Task: estimate the PBEsol+DMFT at 600 K with a fixed double counting, paramagnetic result for hexagonal Hf2 Mn3 V1 (P6$_{3}$/mmc) (double counting: fixed, bands: pbesol, kelvin: 600).
Answer: calculated paramagnetic-phase band gap from dynamical mean-field theory 0.0 eV, mass renormalisation factor within DMFT 1.90, Sommerfeld coefficient γ per formula unit from DMFT 37.9 mJ/(mol K²), largest dynamically screened local magnetic moment along a single axis in the paramagnetic phase (DMFT) 0.90 μB and max. local √⟨m_z²⟩ (DMFT) 2.28 μB

Task: estimate the r2SCAN+DMFT at 600 K with a fixed double counting, paramagnetic result for cubic Fe1 Rh1 Zr2 (Fm$\bar{3}$m) (double counting: fixed, bands: r2scan, kelvin: 600).
Answer: calculated paramagnetic-phase band gap from dynamical mean-field theory 0.0 eV, mass renormalisation factor within DMFT 1.38, largest dynamically screened local magnetic moment along a single axis in the paramagnetic phase (DMFT) 0.50 μB and max. local √⟨m_z²⟩ (DMFT) 1.75 μB